Simulation summary

ordered BaSe₀.₂₅Te₀.₇₅ (Cmmm) / revM11 / calculated minimum direct band gap 6.714 eV
Ca₁₀CuAg intermetallic (I4/mmm), -2.4% biaxial strain in the (110) plane / PBEsol / near-Fermi-level density of states (DOS, window half-width ≈ 0.4 eV) 1.002 states/eV per atom / strain energy 5.576 meV/atom / average of the two in-plane principal stresses (tension taken as positive) -1.185 GPa